Simulation summary

Q: What does HSE06 give for BaSrNi2O6 (P-6m2, hexagonal) (remark: doubtful: the cell and its end members may not have kept one structure)?
A: The mixing enthalpy with respect to P63/mmc BaNiO3 and P63/mmc SrNiO3 is 11.25 meV/atom.